First-principles data

Task: estimate the r2SCAN result for TiTa2C3 (space group Immm, no. 71).
Answer: energy of formation -0.85 eV per atom

Task: estimate the r²SCAN+U result for MgVO3 (space group P-1, no. 2).
Answer: energy of formation -2.73 eV per atom

Q: What does r²SCAN+U give for Ni8GaB15O32 (space group P1, no. 1)?
A: The energy of formation is -2.21 eV per atom.

Q: What does r²SCAN+rVV10 give for VWSe4 (space group Pmmn)?
A: The energy of formation is -0.70 eV per atom.